Simulation summary

| Crystal | Case | Method | Remark | Activated-complex energy relative to an isolated uncharged dangling bond, H2 in vacuum and a hole at the In0.5Ga0.5As valence-band top [eV] |
|---|---|---|---|---|
| an As dangling bond (backed by one As, one Ga and one In) near the interface of Al2O3 on As-terminated In0.5Ga0.5As(001) | 1.4 Å into the In0.5Ga0.5As from interface 2, the lower As-terminated (001) face of In0.5Ga0.5As against Al2O3, total charge +1, reaction: As-H + H on an anion → bare As + H2 | HISS | one path at one site in one model; the bonds that change differ from those named; more than one step, with one saddle converged; not checked against measurements | 0.87 |